Computed values

AuCu4Sb (F-43m, No. 216) by HSE06 hybrid DFT -> density of states within about 0.2 eV of the Fermi level 0.158 states/eV per atom
V2S3Te (P3m1, No. 156), on the lattice of Ge2S3Te by DFT-LDA -> density of states within about 0.2 eV of the Fermi level 0.841 states/eV per atom, spin polarisation near the Fermi level 9.23 %, largest spin moment on one atom 0.817 μB